Computed values

- Tl2In2SnCl6 [C2/m]: HSE06 hybrid DFT calculated minimum direct band gap 2.61 eV, calculated band-gap energy (incl. SOC) 2.53 eV, calculated spin-orbit-corrected direct band-gap energy 2.53 eV